Crystal & Case & Theory & Remark & Mean initial-state O 1s binding-energy shift (relative to the same atoms without the defect) [eV] \\
\hline
a-InGaZnO (In:Ga:Zn = 4:1:1) & 11 O atoms (those within 4 Å of the defect) at an O vacancy (charge 0; the missing O was bonded to 3 In; nearest metals In at 1.7 Å, In at 2.1 Å, In at 2.5 Å, In at 3.1 Å and In at 3.1 Å) & r2SCAN meta-GGA & not checked against measurements; a learned potential made the glass; it may ionize in a larger cell & 0.12 \\